First-principles data

Formula	Space group	Case	Functional	Four-phonon scattering rate of heat-carrying phonons normalized to their total rate at 300 K (Boltzmann equation, r2SCAN functional) [%]	Cutoff MFP giving half of the total lattice thermal conductivity at 300 K by the BTE with the r2SCAN meta-GGA [nm]
AlMn₂	I4/mmm, #139	temperature: 300	r²SCAN	5.8	20.4
Ni₄ZrHf₂Si₄	Immm, #71	temperature: 300	r²SCAN	4.0	98.2
TiTbSi	P4/nmm, #129	temperature: 300	r²SCAN	2.8	206.9
Zn₉Cu₂Ca	I4₁/amd, #141	temperature: 300	r²SCAN	10.0	18.6